Computed values

Formula & Symmetry & System & Functional & Remark & Result \\
\hline
BaPtGe3 & I4mm & Bi incorporated on the Ge sublattice (5-fold site), 1 in 15 & hybrid DFT (HSE06) & - & substitutional energy 0.4 eV \\
PtPd12Sn3 & P4/mmm & - & DFT (r2SCAN) & - & unit-cell edge length a 4.018 Å; cell parameter along the c axis 15.62 Å \\
Au3Ag4 & - & (001) film, about 12 Å thick & hybrid DFT (HSE06) & - & work function Φ 4.4 eV \\
BaAg2VS4 & I222 & - & DFT (PBEsol) & - & formation enthalpy -0.9 eV atom⁻¹ \\
MgYAl4 & - & (100)-cut slab, about 9 Å thick ({11-20} on the underlying hexagonal axes), with Zn for the outermost Mg & hybrid DFT (HSE06) & doubtful & density of states within about 0.2 eV of the Fermi energy 0.340 states/eV per atom \\
Y8FeGa2 & C2/m & (100) surface, 8.5 Å film & MS0 & doubtful: it includes the strain energy of another functional's geometry & surface energy per unit area 1.2 J m⁻² \\
PdNi2Zn3 & - & (110)-cut slab, about 8 Å thick & DFT (PBEsol) & - & computed energy band gap 0.0 eV \\
GaAl2AsSb2 (010) surface & Cm & 6.4 Å film & WC & doubtful: the gap is so narrow that the bands may be crossed or inverted & computed smallest direct gap 0.498 eV \\
Ga3Bi (10-10) surface & P63/mmc & 5.7 Å film & DFT (r2SCAN) & - & computed energy band gap 0.0 eV \\
Zr6FeGa2 & P-62m & - & GAM & - & cell volume per atom 20 Å^3/atom \\
TiRh3 & Pm-3m & Mg incorporated on the Rh sublattice, 1 in 24 & DFT (PBEsol) & - & density of states within about 0.4 eV of the Fermi energy 0.888 states/eV per atom \\
Ti2Pt3Zn2 & R-3m & - & DFT (PBEsol) & - & computed energy band gap 0.0 eV \\
Ni3Ti-type TiPt3 & - & Lu incorporated on the Ti sublattice (site 2 of 2), 1 in 8 & MS-B86bl & doubtful: it includes the strain energy of another functional's geometry & substitutional energy -0.4 eV \\
MgScZn3 & Cmcm & - & DFT (PBEsol) & - & Debye temperature from elastic constants 374.8 K \\
ZnSiO3 & Ibam & - & DFT (r2SCAN) & - & unit-cell edge length a 9.375 Å; cell parameter along the b axis 10.87 Å; cell parameter along the c axis 5.483 Å; mean NN distance 1.684 Å; average distance from Si to its 4 nearest neighbors 1.623 Å \\
Cr2Mn (10-10) surface & P-3m1 & 10.2 Å film & vdW-DF3-opt1 & - & density of states within about 0.2 eV of the Fermi energy 1.374 states/eV per atom \\
HfZr5AlSb2 & Amm2 & - & hybrid DFT (HSE06) & - & density of states within about 0.4 eV of the Fermi energy 0.301 states/eV per atom \\
TiGa6 & P63/mmc & Nb incorporated on the Ti sublattice, 1 in 6 & r²SCAN+D3(BJ)-ATM & doubtful: it includes the strain energy of another functional's geometry & substitutional energy 0.6 eV \\
Fe2Co3Pt4 (001) surface & C2/m & 15.0 Å film & DFT (PBEsol) & - & work function Φ 4.6 eV \\
BaAg & - & (010)-cut slab, about 10 Å thick & optB88-vdW & - & work function Φ 1.8 eV \\
zincblende MgS & - & - & DD-PBE0 & - & computed energy band gap 5.2 eV \\
CoPdAu2Sn4 & C2/m & - & DFT (r2SCAN) & - & cell volume per atom 20 Å^3/atom \\
K4AuBr2Cl & P2/m & - & PET-OMAD-S (machine-learned potential) & - & G_Hill 7.45 GPa; E_VRH 18.84 GPa; Γ-point frequency of the computational cell's topmost phonon branch 144.9 cm⁻¹; VRH Poisson's ratio 0.264; longitudinal sound speed in the polycrystalline material 2.650 km s⁻¹; transverse elastic wave velocity in the polycrystal 1.500 km s⁻¹ \\
Cu2InAlO4 & Imm2 & Zn incorporated on the In sublattice, 1 in 4 & PBE0-1/3 & doubtful: the cell isn't fully relaxed & computed largest spacing between adjacent energy levels near the Fermi level 1.664 eV; cell spin magnetic moment 1 μ_B; largest local magnetic moment (spin contribution) 0.601 μ_B \\
Ca2Sb2O7 & Imma & - & hybrid DFT (HSE06) & - & formation enthalpy -2.2 eV atom⁻¹ \\
CdHgZn2Te4 & P-4m2 & Se incorporated on the Te sublattice (next to 2 Hg and 2 Zn), 6.25% Se & RS-DDH & - & computed largest spacing between adjacent energy levels near the Fermi level 1.099 eV; computed HOMO-LUMO energy gap ΔEHL 1.099 eV \\
SrNi3Si2 & P63/mmc & neutral B interstitial, 36-atom cell, from the pure elements & r²SCAN+rVV10 & doubtful & E_f 1.6 eV \\
BaSr2Pd (001) surface & Cmcm & 20.7 Å film & hybrid DFT (HSE06) & - & work function Φ 2.4 eV \\
α-V2O5 & - & Bi incorporated on the vanadium sublattice, 1 in 8 & DFT (PBEsol) & - & substitutional energy 6.7 eV \\
TaTi3Co12 & Immm & - & DFT (r2SCAN) & doubtful & computed energy band gap 0.0 eV \\
ordered Sn0.6Ge0.4Se2 & P-3m1 & neutral Ge antisite on the Se site (site 5 of 5), 45-atom cell & hybrid DFT (HSE06) & - & density of states within about 0.4 eV of the Fermi energy 0.188 states/eV per atom \\
Sr4RuFe3O12 & P4/mmm & neutral O interstitial, 40-atom cell, from the pure elements & r²SCAN+rVV10 & - & E_f 4.5 eV \\